First-principles data

Task: estimate the DFT-PBEsol result for randomly placed P atoms on Al sites in RuAl in Pm-3m (6.1 per 100 lattice sites, or 12% of the Al sites).
Answer: ρ 8.20 g/cm³ and volume change relative to the perfect crystal with the same number of lattice sites (uncertainty at least 0.5 percentage points) -1.3 %